Simulation summary

| Formula | Symmetry | Case | Functional | Result |
|---|---|---|---|---|
| monoclinic InGa₃AsSb₃ | Cm | - | TASK | D(E) averaged from about 0.2 eV below to about 0.2 eV above EF 0.348 states/eV per atom |
| MgScInAl | Pmmm | - | DFT-PBEsol | bulk elastic modulus 70 GPa |
| TiCu2 | P4/nmm | - | DFT-PBEsol | bulk elastic modulus 150 GPa |
| orthorhombic AlGa₂NAs₂ | Imm2 | +0.75% strain applied along the [100] axis | r2SCAN+D3(BJ)-ATM | cell volume per atom 17.9 A^3/atom |